Computed values

Si0.5Ge0.5(100)-(2×1), with one H on each dimer atom, etch step (*Ge)2(*GeH)SiH + H2O(g) → (*Ge)(*GeH)SiH(OH) + *GeH (H2O breaking the Si-Ge back bond), at the Si that starts bonded to H at 1.49, Ge at 2.38, Ge at 2.39 and Ge at 2.45 Å, whose 2.39 Å bond breaks, 1.22 nm² cell; RPBE//r²SCAN+rVV10 (remark: not checked against measurements; one random arrangement of the alloy); E_ads of the reactant (negative if bound): 0.12 eV; E_rxn (product minus isolated reactants): 0.37 eV; energy change on forming the product from the separated reactants at the most favourable site identified: 0.32 eV
Si(111) covered by 1 ML H (one per top Si atom), etch step (*Si)3SiH + HCl(g) → (*Si)3SiCl + H2(g) (HCl replacing H), 1.15 nm² surface cell; rev-vdW-DF2//r²SCAN+rVV10 (remark: not checked against measurements); reactant adsorption energy before reaction (negative means binding): -0.13 eV; ΔE (separated reactants → separated products): -0.88 eV; ΔE from separated reactants to adsorbed products, prior to desorption: -0.93 eV; product desorption energy: 0.04 eV
Ge(100)-(2×1)-H with singly H-terminated dimer atoms, reaction Ge-H* + MoO2Cl2 → Ge-Cl* + MoHO2Cl (ligand's swap with surface hydrogen), 1.28 nm² surface cell; RPBE//r²SCAN+rVV10 (remark: not checked against measurements); reactant adsorption energy (negative if bound): 0.38 eV; energy of the separated products relative to the separated reactants: 0.65 eV; energy of the adsorbed products relative to the separated reactants, before desorption: 1.19 eV; desorption energy of the gaseous product: -0.54 eV
hydroxylated m-HfO2(-111) with 2.3 terminal and 2.3 bridging OH/nm², etch step HCl(g) → Cl (on 1 Hf) + H (on 1 O) (HCl splitting its H-Cl bond, starting over Hf and O), 1.31 nm² surface cell; ωB97M-V//r²SCAN+rVV10 (remark: not checked against measurements); reactant adsorption energy before reaction (negative means binding): -0.59 eV; energy change from the separated reactants to the product: -1.65 eV
α-cristobalite SiO2(101) with 4.9 single silanols per nm², reaction O-H* + GaMe3 → O-GaMe2* + CH4 (first ligand exchange), 1.63 nm² cell; RPBE//r²SCAN+rVV10 (remark: not checked against measurements); reactant adsorption energy (negative if bound): 0.08 eV; energy of the separated products relative to the separated reactants: -1.03 eV; reaction energy from separated reactants to separated products, best site found: -1.04 eV; energy of the adsorbed products relative to the separated reactants, before desorption: -0.84 eV; desorption energy of the gaseous product: -0.19 eV
hydroxylated anatase TiO2(001), OH_t density = 4.7 nm⁻² (t = terminal), reaction O-Ti(OiPr)3* + O3 → O-Ti(OiPr)2(OCMe2-OOOH)* (oxidant's insertion; following O-H* + Ti(OiPr)4 → O-Ti(OiPr)3* + iPrOH; the grafted Ti is bonded to one O and one OH of the surface), 1.28 nm² surface cell; HSE06-D3(BJ)//r²SCAN+rVV10 (remark: not checked against measurements); reactant adsorption energy (negative if bound): -0.02 eV; energy change on going from the separated reactants to the product: -2.56 eV
β-Si3N4(0001) slab capped with 6.0 NH2/nm² and 6.0 NH/nm², etch step (*N)2(*NH)Si(OH) + HCl(g) → (*N)2SiCl(OH)···*NH2 (HCl adding across the Si-N back bond (to *NH)), 1.50 nm² surface cell; HSE06-D3(BJ)//r²SCAN+rVV10 (remark: not checked against measurements); E_ads of the reactant (negative if bound): -0.59 eV
GaN (10-10) surface, otherwise clean, reaction AlCl3(g) + NH2* → NH(AlCl2)* + HCl(g) (exchange with a surface group; the two bonds swap partners) at a surface Ga atom, next to an H-covered N atom, in-plane cell area 1.32 nm²; ωB97M-V//r²SCAN+rVV10 (remark: not checked against measurements); reactant adsorption energy (negative if bound): -3.14 eV; energy of the separated products relative to the separated reactants: -1.43 eV